{"formula": "reaction Co(acac)2(g) + 2 SiH2I2(g) → CoSi2(s) + 3 C2H2(g) + 4 CO(g) + 6 H2(g) + 2 I2(g)", "case": "acac: acetylacetonate", "xc": "optB88-vdW//rev-vdW-DF2", "remark": "this method missed its lab check, putting depositions too far uphill", "ΔE_rxn (electronic) [eV]": 14.03, "ΔG at 200 °C with each gas at 1 bar [eV]": 4.61, "ΔG at 300 °C with each gas at 1 bar [eV]": 2.95, "ΔG at 400 °C with each gas at 1 bar [eV]": 1.29}